Compound	Symmetry	Case	Method	Remark	Result
Si(111):H (1 H per top Si)	-	etch step H2O2(g) → H2O (near the surface, with no covalent bond to it) + O (on a further Si and a further H), with the surface's Si-H parted (the first reaction of H2O2 near the Si-Si back bond of (*Si)Si(OH)3; once the site has reacted with 2 H2O), 1.15 nm² supercell	HSE06-D3(BJ)//r2SCAN+rVV10	its k-points omit Γ, so the gap may be too wide	calculated electronic band gap of the thin slab prior to the step, with surface states included 1.93 eV; vacuum-aligned HOMO level of the starting slab -5.13 eV; E_LUMO − E_vac of the slab before reaction -3.20 eV; calculated transition-state bandgap of the thin slab with surface states 1.64 eV; calculated Eg of the thin slab with adsorbed products, surface states included 1.92 eV
molybdenum (Mo)	Im3̄m	unsupported 1.78-nm-thick nanosheet with (110) faces, made, 8-atomic-layer slab, ordered H adsorption on the top side at 7.1 × 10¹⁴ atoms/cm², conduction along [11̄1̄] at 300 K, site-projected within atomic spheres	r2SCAN meta-GGA	-	proportion of the total ballistic conductance G_bal in the hydrogen adlayer 0.1 %; fraction of the ballistic conductance carried by layer 1 from the top 17.7 %; fraction of the ballistic conductance carried by layer 2 from the top 9.8 %; fraction of the ballistic conductance carried by layer 3 from the top 10.8 %; fraction of the ballistic conductance carried by layer 4 from the top 10.5 %; fraction of the ballistic conductance carried by layer 5 from the top 10.7 %
amorphous oxide with a metal composition of In:Ga:Zn = 2:1:1	-	O atom (of a hydroxyl; neighbours In at 2.13 Å (which has 6 O), In at 2.18 Å (6 O), In at 2.51 Å (5 O); H at 1.004 Å; 1.0 Å from the defect) at interstitial H (charge -1; as a hydroxyl; nearest metals In at 2.8 Å, In at 2.8 Å, In at 2.9 Å, In at 3.0 Å and In at 3.1 Å)	LAK ΔSCF on r2SCAN geometries	a learned potential made the glass; it may ionize in a larger cell; metals trap two of the electrons, and in HSE06 such forms are almost never as stable as charge +1; includes a lasting rearrangement of the glass; without the cell's charged background, about 0.2 eV higher per unit of positive charge	O 1s binding energy relative to the average for oxygen in the defect-free film 0.84 eV
gallium and scandium co-doped monoclinic Hf₀.₅Zr₀.₅O₂ (P21/c) on 6.25% and 6.25% of cation sites respectively, with 3.12% of O sites vacant for charge compensation	-	zero stress, one Hf₁₄Zr₁₄Ga₂Sc₂O₆₂ special quasirandom structure (SQS)	r2SCAN meta-GGA	not checked against measurements	minimum pseudocubic lattice parameter 5.118 Å; intermediate pseudocubic lattice parameter 5.174 Å; longest cell edge in the pseudocubic setting 5.299 Å